{"compound": "SnGe₂O₆", "space_group": "C2", "system": "under biaxial strain of -2.4% in the (001) plane", "method": "TPSS", "calculated lowest direct bandgap [eV]": 2.732}
{"compound": "VNbTaN₃", "space_group": "P3m1", "system": "under uniaxial strain of -1% in the [11̄00] direction", "method": "PET-OMAD-S (machine-learned potential)", "volume per atom [A^3/atom]": 9.9}